the Sc-Ni-Zn compound Sc₂NiZn (#123) was studied in LDA (VWN), where its N(E) within ~0.4 eV of E_F equals 0.730 states/eV per atom. Within rev-vdW-DF2, the Zr-Ti compound ZrTi (#164) ((4+4) SL) is found to have a N(E) within ~0.4 eV of E_F of 1.330 states/eV per atom. Within TPSS, Nb3VW2 (P3m1) is found to have a N(E) within ~0.4 eV of E_F of 1.032 states/eV per atom. Within r2SCAN+SOC, the Sr-Ca-Ag-In compound SrCa₃Ag₆In₂ (#160) is found to have a N(E) within ~0.4 eV of E_F of 0.470 states/eV per atom.